an isolated pair of neutral Ni and Ba atoms, lowest electronic state found, relative to the separate atoms / scalar-relativistic Hartree-Fock (remark: not checked against measurements) / interaction energy (0.3 Å apart) 9404.6 eV / interaction energy (0.35 Å apart) 6319.8 eV / interaction energy (0.4 Å apart) 4438.9 eV / interaction energy (0.45 Å apart) 3126.6 eV / interaction energy (0.5 Å apart) 2230.9 eV / interaction energy (0.6 Å apart) 1224.0 eV
reaction Ru(C6H6)(chd)* → Ru(chd)* + C6H6* on Ru(0001) precovered with 5.0 O per nm², 1.59 nm² cell, chd: 1,3-cyclohexadiene / r2SCAN+rVV10//rev-vdW-DF2 (remark: the same calculation in rev-vdW-DF2 missed its lab check on clean surfaces' barriers; DFT didn't follow the whole path; the saddle is mainly another motion than the bond's breaking) / activation barrier from the adsorbed reactant 1.22 eV
interface-adjacent O vacancy for o-Hf0.5Zr0.5O2(100) on a-SiO2, 0.3 Å into the orthorhombic Hf0.5Zr0.5O2 from interface 1, at a site bonded to 1 Hf + 1 Si + 1 Zr / DFT-HSE06 (remark: one site in one model; a metastable level; this method missed its lab check) / transition level above valence band of amorphous SiO2 (+1/0) 3.64 eV / transition level below conduction band of amorphous SiO2 (+1/0) 3.83 eV
hydroxylated α-quartz SiO2(0001) surface with a geminal silanol density of 9.7 OH/nm², etch step (*O)SiF3 + HF(g) + iPrOH(g) → *OH + CH3(CH(CH3)(OH))(g) + SiF4(g) (HF breaking the last Si-O back bond, with iPrOH as the proton's relay; once the site has reacted with 1 HF), 1.44 nm² cell / r2SCAN+rVV10 / length of the new O-H bond in the product 0.98 Å
gaseous ZnEt(SiMe3)⁺, doublet, cation of: ethyl(trimethylsilyl)zinc / ωB97X-D3(BJ) / Zn-C distance (center to ligand) 2.042 Å / Zn-Si distance 2.535 Å / C-Zn-Si angle 180 degrees
zinc blende GeSi, Ca_Si / r2SCAN with HSE06 band edges / highest stable charge 1 e / lowest stable charge -2 e
tetragonal GeO2, V_Ge, charge 0, spin 1, about Cs symmetry, nucleus: Ge with 6 O at 1.73 to 2.17 Å, 2.96 Å from the atom with the most spin / DD-PBE0 on HSE06 geometries (remark: a lower, rearranged state exists; the state is in doubt; the ground state is unsure; the isotropic part lacks core polarization) / isotropic ⁷³Ge hyperfine coupling a 5.99 MHz / axial ⁷³Ge hyperfine coupling b (A∥ = a + 2b) -0.40 MHz
amorphous Si3N4 with 4.3 NH2 and 4.3 NH per nm², (cyclopentadienyl)trimethoxohafnium adsorbed on a full inhibitor layer of acetic acid (bound by AcOH + NH2* → C2H3O2* + NH3; 4.3 per nm²), less one molecule per cell,, 1.16 nm² cell, gas at 10 Pa / transition-state theory on HSE06-D3(BJ)//r2SCAN+rVV10 (remark: not checked against measurements; one patch of a glass that a learned potential made; the slab has a lower form; with estimated vibrations) / log10 of the equilibrium fractional coverage by the intact molecule, ignoring reactions (250 °C) -5.6
tetragonal (P42/nmc) ZrO2 with Sc on 3.12% of the cation sites and F on 1.56% of the anion sites, stress-free, one quasi-random Zr31ScO63F cell / DFT (LDA) (remark: not checked against measurements) / mean optical permittivity 5.54
alpha-Al2O3 (No. 167), Ge_Al-H_i complex, charge +1, spin 1/2, about C1 symmetry, nucleus: O with 3 Al at 1.84 to 1.96 Å and 1 Ge at 1.94 Å, 1.94 Å from the atom with the most spin / DFT-HSE06 (remark: this charge is never the stable one) / net p spin on the atom (in its PAW sphere) 0.097 electrons
amorphous HfO2 with a starting OH coverage of 6.7 nm⁻² and an adsorbed HCl loading of 6.7 nm⁻², 1.20 nm² cell / r2SCAN+rVV10 (remark: a rebuilt layer, which a real surface needn't reach; from a provisional projection; one patch of a glass that a learned potential made) / mean H-O ICOHP (added H bonded to 1 O) -8.83 eV / mean H-O bond order ICOBI (added H bonded to 1 O) 0.72
amorphous InGaZnO4, Ga atom (bonded to 4 O; to 5 O without the defect; 3.59 Å from the defect) at an O vacancy holding one H (charge +1; as H on metal; the missing O was bonded to 3 In and 1 Zn; nearest metals Zn at 2.1 Å, In at 2.1 Å, In at 2.6 Å, In at 2.8 Å and Ga at 3.0 Å) / DFT-r2SCAN (remark: not checked against measurements; a learned potential made the glass; the structure isn't a minimum in HSE06; without the cell's charged background, about 0.2 eV higher per unit of positive charge; with the core hole its sign may differ) / initial-state Ga 1s binding-energy shift (relative to its element's mean in the defect-free film) 0.25 eV / initial-state Ga 1s binding-energy shift (relative to the same atom without the defect) 0.14 eV
SiHF3* → SiHF2* + F* on Ru/Si-terminated RuSi(110) with the CsCl structure / rev-vdW-DF2 (remark: this method missed its lab check; a pose with a barely broken bond is lower; the barrier may be too low, as DFT didn't follow the whole path; it probably has a faster way to split; DFT didn't follow the whole path) / activation barrier from the adsorbed reactant 0.96 eV
atomic H adsorbed on Co/Si-terminated CoSi(100) precovered with 3.8 CO per nm², 1.56 nm² cell / optB88-vdW//rev-vdW-DF2 (remark: the same calculation in rev-vdW-DF2 missed its lab check on clean surfaces) / formation energy (against H2(g)) -0.18 eV
Cl-covered Si(111), reaction GeH4(g) + Cl* → GeH3* + HCl(g) (exchange with a surface group; the two bonds swap partners) at a surface Si atom, 1.15 nm² cell / r2SCAN+rVV10 (remark: not checked against measurements) / activation barrier (from the adsorbed state) 3.22 eV / transition-state energy (relative to the separated reactants) 3.08 eV / reverse barrier (from the adsorbed products) 2.74 eV / overall barrier (largest rise from any state to a later one, desorption included) 3.22 eV
bare Cu(111) surface, bis(cyclopentadienyl)cobalt adsorbed on a full inhibitor layer of aniline (bound by aniline → C6H6N* + ½ H2; 5.4 per nm²), less one molecule per cell,, 1.48 nm² cell / rev-vdW-DF2//r2SCAN+rVV10 (remark: not checked against measurements) / molecular adsorption energy (negative if bound) -0.77 eV
reaction RhO(MeCp)* → Rh(MeCp)* + O* on Rh(111) / r2SCAN+rVV10//rev-vdW-DF2 (remark: this method puts whole depositions too far uphill; the slab's lower magnetic state isn't used) / reaction energy (each species adsorbed separately) -0.28 eV
gas-phase DEA pathway of SiH3(NH2) with SiH3⁻ as the ionic fragment and NH2 as the neutral fragment / CCSD(T)//ωB97X-D3(BJ) (remark: not checked against measurements) / thermochemical threshold energy at 0 K 2.96 eV
amorphous In-Ga-Zn oxide (In:Ga:Zn = 1:3:6), Ga atom (bonded to 4 O; 3.42 Å from the defect) at interstitial H (charge -1; as a hydroxyl; nearest metals Zn at 2.3 Å, Zn at 2.4 Å, Ga at 2.4 Å, Zn at 2.7 Å and Zn at 2.9 Å) / HSE06 on r2SCAN geometries (remark: such values missed their lab check; a learned potential made the glass; metals trap two of the electrons, and in HSE06 such forms are almost never as stable as charge +1) / quadrupole coupling C_Q of ⁷¹Ga -19.9 MHz
gaseous Pt(CO)2(NH3), name: amminedicarbonylplatinum / ωB97M-V//ωB97X-D3(BJ) / C 2p share of the extra electron's orbital in the fragmented anion 64 % / O 2p share of the extra electron's orbital in the fragmented anion 23 % / share of the extra electron's orbital in the fragmented anion that lies outside the free atoms' occupied shells 13 % / root-mean-square radius of the extra electron's orbital in the fragmented anion 2.4 Å
amorphous Ga-Zn-O with Ga:Zn = 2:1, Zn atom (with a share of the trapped electrons; neighbours O at 1.94 and 2.04 Å; nearest metal Zn at 2.33 Å; 2.61 Å from the defect) at interstitial H (charge -1; as a hydroxyl; nearest metals Zn at 2.4 Å, Zn at 2.5 Å, Zn at 2.6 Å, Zn at 2.8 Å and Ga at 2.8 Å) / HSE06 on r2SCAN geometries (remark: such values missed their lab check; a learned potential made the glass; metals trap two of the electrons, and in HSE06 such forms are almost never as stable as charge +1; includes a lasting rearrangement of the glass) / quadrupole coupling C_Q of ⁶⁷Zn 42.8 MHz / field-gradient asymmetry η 0.60
reaction H2* + O* → OH* + H* on Mo/Si-terminated tetragonal MoSi2(110) / r2SCAN+rVV10//rev-vdW-DF2 (remark: not checked against measurements) / reaction energy (each species adsorbed separately) 0.57 eV
aqueous conversion of [Fe(NH3)4(H2O)2]²⁺ (octahedral, quintet) to [Fe(NH3)4(H2O)]²⁺ (trigonal bipyramidal, quintet), balanced by liquid water / PBE0-D3(BJ)/SMD//B3LYP-D4 with no outer waters (remark: not checked against measurements; a species may have a lower form) / standard Gibbs energy change at 25 °C 4.1 kJ/mol
TiO2 in the rutile structure with Al on 2 of the Ti sites and 1 O site left vacant in 8 formula units, lowest arrangement found, (001) film at -1% biaxial strain, space group Cm, the ideal rutile cell's axes a ≤ b / DFT (LDA) (remark: not checked against measurements) / lattice constant a 4.459 Å / lattice constant b 4.459 Å / lattice constant c 2.948 Å / volume per formula unit 29.30 Å³ / largest deviation of a cell angle from 90° 1.7 degrees
gaseous W(CF3)F5⁺, doublet, rearranged, cation of: pentafluoro(trifluoromethyl)tungsten / ωB97X-D3(BJ) / Hirshfeld charge on the W atom 1.08 e / Hirshfeld spin population on the W atom 0.78
amorphous In-Ga-O with In:Ga = 1:2, O atom (bonded to 2 In and 2 Ga at 1.93 to 2.26 Å), defect-free, quenched sample 2 / LAK on r2SCAN geometries (remark: such values missed their lab check; a learned potential made the glass) / quadrupole coupling C_Q of ¹⁷O 2.07 MHz
isolated neutral Rb–Bi atom pair, lowest electronic state found, relative to the separate atoms / scalar-relativistic MP2 (remark: not checked against measurements; lacks spin-orbit coupling, which matters here) / interaction energy (1.1 Å apart) 192.2 eV / interaction energy (1.2 Å apart) 130.5 eV / interaction energy (1.3 Å apart) 90.13 eV / interaction energy (1.4 Å apart) 62.84 eV / interaction energy (1.5 Å apart) 44.04 eV / interaction energy (1.6 Å apart) 30.95 eV
4H-SiC (No. 186), B_Si-C_i complex, 4H polytype, charge 0, Cs symmetry, local vibrational mode: the 3rd highest of 5 / HSE06 at r2SCAN's lattice / harmonic wavenumber 1074 cm-1
gas-phase dissociative electron attachment e⁻ + Ru(C6H6)(chd) → Ru(C6H6)⁻ + chd, chd: 1,3-cyclohexadiene / PBE0-D3(BJ)//ωB97X-D3(BJ) (remark: not checked against measurements) / thermochemical threshold energy at 0 K 3.06 eV
gaseous GaCl3(PMe3), name: trichloro(trimethylphosphine)gallium / ωB97M-V//ωB97X-D3(BJ) (remark: not checked against measurements) / vertical ionization energy 9.93 eV / adiabatic ionization energy 9.10 eV / adiabatic electron affinity 0.61 eV / anion vertical detachment energy 2.41 eV
cyclo[CH(CH2CH3)CH2CH2CH2CH2](ads) → cyclo[C(CH2CH3)CH2CH2CH2CH2](ads) + H(ads) on the Ni-terminated (100) surface of δ-Ni2Si, indexed with b < a < c / harmonic transition-state theory on rev-vdW-DF2 (remark: this method missed its lab check on barriers) / log10 of the forward rate constant in s⁻¹ (200 °C) 3.8 / log10 of the forward rate constant in s⁻¹ (300 °C) 5.3 / log10 of the forward rate constant in s⁻¹ (400 °C) 6.3 / log10 of the backward rate constant in s⁻¹ (300 °C, per site at unit coverages) 8.1 / log10 of the reaction probability per collision from the gas (300 °C) -4.0
the gas-phase abstraction Ti(N(CH3)2)3Cp + H → Ti(CH3NCH2)(N(CH3)2)2Cp + H2 / ωB97M-V//ωB97X-D3(BJ) / Eckart tunneling factor at the highest transition state (100 °C) 1.4 / Eckart tunneling factor at the highest transition state (200 °C) 1.2 / Eckart tunneling factor at the highest transition state (300 °C) 1.2 / Eckart tunneling factor at the highest transition state (400 °C) 1.1